* monoclinic AlB$_{5}$N$_{3}$P$_{3}$ (space group Cm): PBE+D3(BJ) shortest B–X distance (X in the first shell) 1.393 Å, maximum first-shell B–neighbour separation r$_{max}$ 1.880 Å
* monoclinic WCrB$_{8}$ (space group C2/m): DFT-PBE shortest B–X distance (X in the first shell) 1.750 Å, maximum first-shell B–neighbour separation r$_{max}$ 2.288 Å
* monoclinic FeCoB$_{2}$ (space group P2$_{1}$/m): DFT-PBE shortest B–X distance (X in the first shell) 1.809 Å, maximum first-shell B–neighbour separation r$_{max}$ 1.818 Å
* monoclinic Al$_{3}$B$_{5}$N$_{8}$ (space group C2): rev-vdW-DF2 shortest B–X distance (X in the first shell) 1.449 Å, maximum first-shell B–neighbour separation r$_{max}$ 1.569 Å